Simulation summary

Q: What does N12-SX give for the (100) surface of Pb4SnSSe4 (I4/m) (19.1 Å film)?
A: The calculated smallest direct gap is 1.317 eV.

Q: What does GGA-PBEsol give for LaScO4 (Cm)?
A: The median optical excitation energy is 7.488 eV.

Q: What does GGA-PBEsol give for the (010) surface plane of NaAlSe2 (C2/c) (8.8 Å thick film)?
A: The ionisation energy is 5.92 eV.

Q: What does r2SCAN+rVV10 give for the (110) surface of La2YNi (P4mm) (9.8 Å film) (remark: doubtful)?
A: The N(E) within ~0.2 eV of EF is 1.059 states/eV per atom.

Q: What does TM give for B2 CoAl (Pm-3m)?
A: The N(E) within ~0.4 eV of EF is 0.458 states/eV per atom.

Q: What does BEEF-vdW give for a Sr-on-W substitution in hexagonal tungsten disilicide (1 out of 9)?
A: The calculated occupied-unoccupied gap is 0.000 eV.

Q: What does r²SCAN give for Ba2HfO4 (I4/mmm) (remark: doubtful: two programs disagree under PBEsol)?
A: The volume is 16.6 Å³/atom.

Q: What does GGA-PBEsol give for the (010) surface plane of Nb5Ge (Cmmm) (13.5 Å thick film)?
A: The N(E) within ~0.2 eV of EF is 1.125 states/eV per atom.

Task: estimate the r²SCAN result for a vanadium-on-Ta substitution in tantalum monoboride (Cmcm) (1 out of 14).
Answer: lattice parameter along the a axis 3.266 Å, b-axis length 8.651 Å, lattice parameter c 3.141 Å, average nearest-neighbor distance at the 7-coordinate dopant site 2.381 Å and volume change per atom -1.215 %

Task: estimate the HSE06+D3 result for MgAsSe3 (R-3).
Answer: density ρ 4.422 g/cc, avg. NN distance rNN 2.392 Å, lattice parameter along the a axis 6.479 Å, lattice parameter c 20.84 Å and mean bond length at the As site for 4-fold coordination 2.328 Å

Q: What does HSE give for Ag3In (C2/m)?
A: The N(E) within ~0.4 eV of EF is 0.263 states/eV per atom.

Task: estimate the HSE result for the (010) surface plane of La3SnSb2 (Immm) (9.7 Å thick film).
Answer: calculated band gap 0.00 eV